Formula & System & Functional & Remark & Result \\
\hline
pristine copper (111) substrate & S atom (bonded to H and C, and to Cu of the surface) of intact adsorbed EtSH, areal coverage of 1.14 per square nanometer & r2SCAN+rVV10 & - & sulfur–hydrogen bond length 1.35 angstrom; sulfur–carbon bond length 1.84 angstrom; length of the S-Cu bond to the substrate 2.32 angstrom; z − z(top heavy atom of the adsorbate-free surface) 2.4 angstrom \\
zinc-blende ZnS(110), with one H2S for each top Zn, a third of them split into SH and H & surface S atom (bonded to H and Zn, and to Hf of the adsorbate; accepting an H bond from S, donating an H bond to S; level with the adsorbate-free surface's top heavy atom) beside the adsorbed product of the step S-H* + Hf(NMe2)4 → S-Hf(NMe2)3* + HNMe2, areal coverage of 0.82 per square nanometer & r2SCAN+rVV10 & the surface is metastable, as it has a lower form; the product may have lower forms & sulfur–hydrogen bond length 1.36 angstrom; sulfur–zinc bond length 2.31 angstrom; surface–adsorbate S–Hf bond length 2.72 angstrom; length of the hydrogen bond accepted from sulfur, measured between H and the acceptor 2.68 angstrom; H-to-acceptor separation in the H bond donated to sulfur 2.33 angstrom \\